| formula | case | theory | remark | lg θeq for molecular adsorption at 250 °C, with no reactions considered |
|---|---|---|---|---|
| amorphous SiO2 with 4.1 OH per nm² | (cyclopentadienyl)tris(dimethylamido)hafnium adsorbed on a full inhibitor layer of methanesulfonic acid (bound by MeSO3H + OH* → CH3SO3* + H2O; 3.4 per nm²), less one molecule per cell,, 1.45 nm² cell, gas at 10 Pa | transition-state theory on optB88-vdW//r²SCAN+rVV10 | not checked against measurements; one patch of a glass that a learned potential made; the slab has a lower form; with estimated vibrations | -6.1 |